Calculated properties

crystal; space group; case; theory; remark; result; measured
Nb2CN; P3m1; (11-20) surface, 4.9 Å film; DFT (PBE); -; work function 3.87 eV; -
zirconium germanate; I41/a, tetragonal; Ti_Ge, 1 in every 4 substituted; PBEsol0; -; "calculated widest band gap in the vicinity of the Fermi level 5.911 eV; calculated energy gap between occupied and unoccupied states 5.911 eV"; -
Ge1 Sb2 Se4; -; Vac_Sb^× (site 2 of 2) in a sheet, calculated in a cell of 28 atoms; rev-vdW-DF2; doubtful; work function 5.89 eV; -
barium titanium sulfide; Pm-3m, cubic; -; DFT (PBEsol); -; calculated band-gap energy 0.00 eV; BaTiS3 (hexagonal, P63cm): band gap = 0.3 eV (approximate value)
Hf1 O8 Ti1 Zr2; I-4, tetragonal; Vac_O^× (4-fold site), calculated in a cell of 24 atoms; HSEsol; -; "calculated widest band gap in the vicinity of the Fermi level 2.959 eV; calculated energy gap between occupied and unoccupied states 1.574 eV"; -
GdVO4; I41/amd; (110) surface, 5.1 Å film; DFT (PBE); -; surface energy σ 0.64 J/m²; -
Pb1 Pd1 Sr4; Pmn21, orthorhombic; (100) facet, 5.3 Å slab; PET-OMat-S (machine-learned potential); -; surface energy σ 0.22 J/m²; -
boron nitride; P-6m2, hexagonal; 2D form, 1-layer; r²SCAN+rVV10; -; electron affinity (EA) 0.86 eV; BN (cubic, F-43m): electron affinity = -0.3 eV